DFT results

Mg3Pt in P63/mmc by r2SCAN → B_0 77 GPa
Er2WO6 in P2/c by r2SCAN → B_0 178 GPa